Simulation summary

When the junction between CdS and ZnSeTe (18.75% Te), strained to InP (001) is calculated with HSE06 + spin-orbit coupling, the CBO (ZnSe0.8125Te0.1875 − CdS) is 0.672 eV, the VBO (CdS − ZnSe0.8125Te0.1875) is -0.895 eV, the calculated band gap Eg of CdS is 2.092 eV and the calculated band gap Eg of ZnSe0.8125Te0.1875 is 1.869 eV.

When the junction between GaAsP (81.25% P) and AlP, strained to AlP (001) is calculated with HSE06 + spin-orbit coupling, the CBO (AlP − GaAs0.1875P0.8125) is -0.598 eV, the VBO (GaAs0.1875P0.8125 − AlP) is 0.749 eV, the calculated band gap Eg of GaAs0.1875P0.8125 is 2.100 eV and the calculated band gap Eg of AlP is 2.250 eV.